First-principles data

With r²SCAN+rVV10, we obtain for Li8Ag4BiSb3 [P-43m] (remark: without spin-orbit coupling) a computed bandgap energy of 0.20 eV.

With DFT-r2SCAN, we obtain for HfNb11In2Sb2 [Fmm2] an E_f of -0.20 eV/atom.

With DFT-PBEsol, we obtain for SrCuZn2 [R-3m] a rigidity modulus of 22 GPa and a Young's modulus E of 58 GPa.

With r²SCAN+U, we obtain for BaMgMo3O8 [P6_3mc] (temperature: 300) a maximum directional κL at 300 K from the r2SCAN+U phonon Boltzmann transport equation of 10.69 W/m·K, a κl,avg (300 K, isotopically pure, BTE, r²SCAN+U) of 8.53 W/m·K, a four-phonon contribution to the total scattering rate of heat-carrying phonons at 300 K (BTE, r2SCAN+U) of 4.0 %, a Λ50 (r2SCAN+U phonon BTE, 300 K) of 41.8 nm, an a-axis lattice thermal conductivity κ_lat at 300 K (r2SCAN+U, phonon BTE) of 10.69 W/m·K and a κ_lat,b (300 K, BTE, r²SCAN+U) of 10.69 W/m·K.